DFT results

1. (0001)-oriented wurtzite GaN between short-circuited carbon-terminated TaC(111) electrodes, 8 cation planes thick, rock-salt TaC strained to fit the film, single domain, at the interface that the polarization points toward: r2SCAN+rVV10 (remark: not checked against measurements; an interface reacted) areal density of Ga(film)–C(electrode) contacts 11.4 per nm², smallest interatomic separation between film-side Ga and electrode-side C 2.01 Å, average Ga(film)–C(electrode) contact distance 2.01 Å